Calculated properties

* Ni3IrB2 (space group C2/m): r²SCAN Ni 3d orbital occupancy per atom 8.8, band center ε_3d − E_F of occupied Ni states -2.31 eV, Ir 5d orbital occupancy per atom 7.9, band center ε_5d − E_F of occupied Ir states -3.87 eV, B 2p orbital occupancy per atom 2.6, band center ε_2p − E_F of occupied B states -4.91 eV
* AuIrNi2 (space group P4/mmm): r²SCAN Ni 3d orbital occupancy per atom 8.8, band center ε_3d − E_F of occupied Ni states -1.84 eV, Ir 5d orbital occupancy per atom 8.0, band center ε_5d − E_F of occupied Ir states -3.49 eV, Au 5d orbital occupancy per atom 9.7, band center ε_5d − E_F of occupied Au states -4.80 eV
* CaO6WZr (space group P-31c): r²SCAN Zr 4d orbital occupancy per atom 1.7, normalized first moment of the occupied Zr 4d projected density of states about the VBM -2.89 eV, W 5d orbital occupancy per atom 3.0, normalized first moment of the occupied W 5d projected density of states about the VBM -3.97 eV, O 2p orbital occupancy per atom 4.9, normalized first moment of the occupied O 2p projected density of states about the VBM -1.87 eV
* Cd2HgTe3 (space group Cmc2_1): r2SCAN+rVV10 Te 5p orbital occupancy per atom 5.0, normalized first moment of the occupied Te 5p projected density of states about the VBM -2.14 eV